| compound | space group | functional | lattice parameter along the a axis [Å] | c-axis length [Å] | ρ [g/cm3] | mean nearest-neighbour distance [Å] | shortest Zn–neighbor distance in the first coordination shell [Å] | largest Zn–ligand distance in the first coordination shell [Å] |
|---|---|---|---|---|---|---|---|---|
| As2Mg2Zn | P3m1 | r2SCAN meta-GGA | 4.137 | 6.732 | 4.390 | 2.607 | 2.541 | 2.975 |